* PtCuAgZn (P4mm): PET-MAD-S 1.6 (machine-learned potential) second-order elastic constant C44 78.65 GPa, Poisson's ratio (Voigt–Reuss–Hill average) 0.361, polycrystalline P-wave velocity 3.797 km s⁻¹, S-wave velocity of the polycrystalline material 1.773 km s⁻¹, elastic-constant Debye temperature T_D 244.3 K
* HfAuCuAl (F-43m): HISS second-order elastic constant C44 58.24 GPa, Poisson's ratio (Voigt–Reuss–Hill average) 0.379, polycrystalline P-wave velocity 4.160 km s⁻¹, S-wave velocity of the polycrystalline material 1.839 km s⁻¹, elastic-constant Debye temperature T_D 243.3 K
* CaY2GeO6 (R-3): PET-OMat-S (machine-learned potential) second-order elastic constant C44 50.86 GPa, Poisson's ratio (Voigt–Reuss–Hill average) 0.257, polycrystalline P-wave velocity 6.346 km s⁻¹, S-wave velocity of the polycrystalline material 3.630 km s⁻¹, elastic-constant Debye temperature T_D 510.5 K
* Ca2La2Ir (P4/mmm): PET-OMat-S (machine-learned potential) second-order elastic constant C44 14.52 GPa, Poisson's ratio (Voigt–Reuss–Hill average) 0.299, polycrystalline P-wave velocity 3.655 km s⁻¹, S-wave velocity of the polycrystalline material 1.959 km s⁻¹, elastic-constant Debye temperature T_D 194.8 K